Crystal; Case; Method; Remark; Initial-state energy, EIS, with the lone neutral dangling bond and H2O in the gas phase as the energy zero [eV]; ΔETS vs. DB⁰ + H2O(g) [eV]; Final-state energy relative to the isolated neutral dangling bond and gas-phase H2O [eV]
C_3≡C• near the diamond(111) interface with SiO2; 0.7 Å into the diamond from interface 1, total charge 0, reaction: C• + H2O → C-OH + H; HISS; "one path at one site in one model; not checked against measurements"; -0.06; 3.42; 2.38
undercoordinated As with two Ga neighbours and one As neighbour near the Al2O3/GaAs(001) interface with an As-terminated GaAs; 1.2 Å into the GaAs from interface 1, the upper As-terminated (001) face of GaAs against Al2O3, total charge 0, reaction: As• + H2O → As-OH + H; HISS; "one path at one site in one model; the released atom ends up bonded, not free; not checked against measurements"; -0.43; 0.62; -0.54